First-principles data

Within optB88-vdW//rev-vdW-DF2, NiSi(111) with a mixed Ni/Si surface termination, covered by an acac adlayer (1.16 nm² cell, acac: acetylacetonate) (remark: not checked against measurements; the surface itself rearranges; a forced packing, past saturation) is found to have a mean formation energy per adsorbate at 5.2 per nm², referenced to CH4(g), H2O(g) and H2(g) of 4.96 eV.

Within RPBE//rev-vdW-DF2, CHC overlayer on Mo(110) (cell cross-section 1.12 nm^2) is found to have an average formation energy per adsorbate at a coverage of 0.9 nm⁻², relative to gas-phase CH4 and H2 of 1.72 eV, an average formation energy per adsorbate at a coverage of 1.8 nm⁻², relative to gas-phase CH4 and H2 of 1.68 eV, an average formation energy per adsorbate at a coverage of 2.7 nm⁻², relative to gas-phase CH4 and H2 of 1.69 eV, an average formation energy per adsorbate at a coverage of 3.6 nm⁻², relative to gas-phase CH4 and H2 of 1.70 eV, an average formation energy per adsorbate at a coverage of 4.5 nm⁻², relative to gas-phase CH4 and H2 of 1.87 eV and an average formation energy per adsorbate at a coverage of 5.3 nm⁻², relative to gas-phase CH4 and H2 of 2.00 eV.

δ-Ni2Si(100) (axes b < a < c), Ni-terminated, with an atomic I adlayer (cell cross-section 1.05 nm^2) was studied in rev-vdW-DF2 (remark: not checked against measurements; at best metastable in rev-vdW-DF2; a forced packing, past saturation), where its mean formation energy per adsorbate at 8.6 per nm², against I2(g) equals -1.02 eV.

Within optB88-vdW//rev-vdW-DF2, adsorbed atomic silicon on Si-terminated Mo5Si3(110) (cell cross-section 1.01 nm^2) (remark: not checked against measurements; lies above a mixture of thinner and denser layers in rev-vdW-DF2) is found to have an average formation energy per adsorbate at a coverage of 9.9 nm⁻², relative to gas-phase SiH4 and H2 of -0.09 eV.

Within optB88-vdW//rev-vdW-DF2, a layer of OH adsorbed on the scandium/silicon-terminated (010) facet of ScSi (indexed with c < a < b) (cell cross-section 1.16 nm^2) (remark: not checked against measurements; lies above a mixture of thinner and denser layers in rev-vdW-DF2) is found to have an average formation energy per adsorbate at a coverage of 5.2 nm⁻², relative to gas-phase H2O and H2 of -1.82 eV.

Within r2SCAN+rVV10//rev-vdW-DF2, Al3Sc(111) with a mixed Al/Sc surface termination, covered by an acac adlayer (2.03 nm² cell, acac: acetylacetonate) (remark: not checked against measurements) is found to have a mean formation energy per adsorbate at 0.5 per nm², referenced to CH4(g), H2O(g) and H2(g) of 3.48 eV, a mean formation energy per adsorbate at 1.0 per nm², referenced to CH4(g), H2O(g) and H2(g) of 3.51 eV, a mean formation energy per adsorbate at 1.5 per nm², referenced to CH4(g), H2O(g) and H2(g) of 3.56 eV, a mean formation energy per adsorbate at 2.0 per nm², referenced to CH4(g), H2O(g) and H2(g) of 3.59 eV, a mean formation energy per adsorbate at 2.5 per nm², referenced to CH4(g), H2O(g) and H2(g) of 3.70 eV and a mean formation energy per adsorbate at 3.0 per nm², referenced to CH4(g), H2O(g) and H2(g) of 3.85 eV.

Within RPBE//rev-vdW-DF2, an overlayer of CN on Si-terminated NbSi2(10-12) (cell cross-section 1.53 nm^2) (remark: not checked against measurements; lies above a mixture of thinner and denser layers in rev-vdW-DF2) is found to have a mean formation energy per adsorbate at 7.8 per nm², referenced to CH4(g), NH3(g) and H2(g) of 2.97 eV.

Within rev-vdW-DF2, an adlayer of IrCp on Ir(211) (cell cross-section 1.82 nm^2) (remark: not checked against measurements; lies above a mixture of thinner and denser layers in rev-vdW-DF2) is found to have an adsorbate formation energy averaged over the layer, 3.8 nm⁻², with chemical potentials set by Ir(s), CH4(g) and H2(g) of 4.91 eV.

Cl-covered Al3Ti(110) surface with Al termination (atomic Cl adlayer) (cell cross-section 1.4 nm^2) was studied in RPBE//rev-vdW-DF2 (remark: not checked against measurements), where its mean formation energy per adsorbate at 0.7 per nm², against Cl2(g) equals -2.04 eV, its mean formation energy per adsorbate at 2.9 per nm², against Cl2(g) equals -2.03 eV and its mean formation energy per adsorbate at 4.3 per nm², against Cl2(g) equals -2.03 eV.

Within rev-vdW-DF2, CHC adlayer on the Si/Ti-terminated Ti5Si3(0001) surface (cell cross-section 1.44 nm^2) (remark: not checked against measurements; the surface itself rearranges; a forced packing, past saturation; the program warned about an electronic state) is found to have an average formation energy per adsorbate at a coverage of 9.0 nm⁻², relative to gas-phase CH4 and H2 of 3.07 eV.

an adlayer of RuCp on Ru/Si-terminated CsCl-type RuSi(110) (1.7 nm² cell) was studied in RPBE//rev-vdW-DF2 (remark: not checked against measurements; a forced packing, past saturation), where its adsorbate formation energy averaged over the layer, 4.7 nm⁻², with chemical potentials set by Ru(s), CH4(g) and H2(g) equals 7.80 eV.

Within rev-vdW-DF2, an adlayer of atomic C on Si-terminated IrSi(011) (axes b < a < c) (1.57 nm² cell) (remark: not checked against measurements) is found to have an average formation energy per adsorbate at a coverage of 0.6 nm⁻², relative to gas-phase CH4 and H2 of 2.89 eV and an average formation energy per adsorbate at a coverage of 2.5 nm⁻², relative to gas-phase CH4 and H2 of 2.81 eV.

a N(CH3)2 overlayer on the Al-terminated (110) face of γ-TiAl (cell cross-section 1.37 nm^2) was studied in rev-vdW-DF2 (remark: not checked against measurements), where its mean formation energy per adsorbate at 0.7 per nm², referenced to CH4(g), NH3(g) and H2(g) equals 0.91 eV, its mean formation energy per adsorbate at 1.5 per nm², referenced to CH4(g), NH3(g) and H2(g) equals 0.93 eV, its mean formation energy per adsorbate at 2.2 per nm², referenced to CH4(g), NH3(g) and H2(g) equals 0.99 eV, its mean formation energy per adsorbate at 2.9 per nm², referenced to CH4(g), NH3(g) and H2(g) equals 1.03 eV, its mean formation energy per adsorbate at 3.7 per nm², referenced to CH4(g), NH3(g) and H2(g) equals 1.11 eV and its mean formation energy per adsorbate at 4.4 per nm², referenced to CH4(g), NH3(g) and H2(g) equals 1.19 eV.

Within optB88-vdW//rev-vdW-DF2, atomic O adlayer on Rh(111) (cell cross-section 1.01 nm^2) is found to have a mean formation energy per adsorbate at 1.0 per nm², against O2(g) of -2.23 eV, a mean formation energy per adsorbate at 4.0 per nm², against O2(g) of -2.16 eV, a mean formation energy per adsorbate at 6.0 per nm², against O2(g) of -2.05 eV, a mean formation energy per adsorbate at 7.9 per nm², against O2(g) of -1.98 eV, a mean formation energy per adsorbate at 9.9 per nm², against O2(g) of -1.81 eV and a mean formation energy per adsorbate at 11.9 per nm², against O2(g) of -1.64 eV.

an adlayer of Cp on N-terminated ε-TaN(10-11) (cell cross-section 1.96 nm^2) was studied in optB88-vdW//rev-vdW-DF2 (remark: not checked against measurements), where its average formation energy per adsorbate at a coverage of 3.6 nm⁻², relative to gas-phase CH4 and H2 equals 3.96 eV.

CH3O(ads) on tetragonal MoSi2(112), Si termination (cell cross-section 1.24 nm^2) was studied in rev-vdW-DF2 (remark: not checked against measurements; the surface itself rearranges; may be far too high, as forms that rebuild the surface were set aside), where its mean formation energy per adsorbate at 10.5 per nm², referenced to CH4(g), H2O(g) and H2(g) equals 0.30 eV, its mean formation energy per adsorbate at 11.3 per nm², referenced to CH4(g), H2O(g) and H2(g) equals 0.47 eV and its mean formation energy per adsorbate at 12.9 per nm², referenced to CH4(g), H2O(g) and H2(g) equals 0.95 eV.